Computed values

We ran HSE06 on CeCoIn5 in P4/mmm and found that its spin magnetic moment μS on the cerium atom is 1.06 μB and its spin magnetic moment μS on the cobalt atom is 1.94 μB.